Ru(0001)-(2×2) with 0.25 ML of O in hcp sites, surface O atom (bonded to 3 Ru, and to Sn of the adsorbate; level with the adsorbate-free surface's top heavy atom) beside reacted SnCl4 (split into Cl3Sn (on O and Ru) and Cl (on Ru)), adsorbed at an areal density of 0.99/nm²
functional: r2SCAN+rVV10
remark: other products may be lower
shortest O–Ru bond: 2.05 Å
maximum O–Ru bond length: 2.06 Å
length of the O-Sn bond to the adsorbed species: 2.06 Å